Computed values

compound  symmetry  case  theory  result
tetragonal TiCuBaO4  I4mm  -  LDA+U  near-Fermi-level density of states (DOS, window half-width ≈ 0.2 eV) 0.091 states/eV per atom
tetragonal ordered Si2.5Ge0.5C2  I-4  biaxial ε∥ = -1%, (001) plane  PET-OMAD-S+D3(BJ) (machine-learned potential)  wavenumber of the lowest-lying optical phonon at the Brillouin zone centre (negative if imaginary) 230.2 cm⁻¹